{"compound": "NaCuHgSnSe4", "space_group": "I-4", "method": "r2SCAN", "formation energy [eV/atom]": -0.51}
{"compound": "HfRuRhIn", "space_group": "F-43m", "method": "PBEsol", "formation energy [eV/atom]": -0.65}
{"compound": "PbCd4Se5", "space_group": "Imm2", "method": "WC", "remark": "doubtful: it includes the strain energy of another functional's geometry", "formation energy [eV/atom]": -0.48}
{"compound": "Mg3AuN", "space_group": "Pm-3m", "method": "optB88-vdW", "formation energy [eV/atom]": -0.75}
{"compound": "K3NbO4", "space_group": "Imm2", "method": "PBEsol", "formation energy [eV/atom]": -2.15}
{"compound": "BaCa2Si6", "space_group": "R-3", "method": "LAK", "remark": "doubtful: it includes the strain energy of another functional's geometry", "formation energy [eV/atom]": -0.29}
{"compound": "Zn3BiI3", "space_group": "Pm", "method": "MS-PBEl", "remark": "doubtful: it includes the strain energy of another functional's geometry", "formation energy [eV/atom]": -0.29}
{"compound": "Te4SbAs3I4", "space_group": "Cm", "method": "LDA", "remark": "doubtful: it includes the strain energy of another functional's geometry", "formation energy [eV/atom]": -0.30}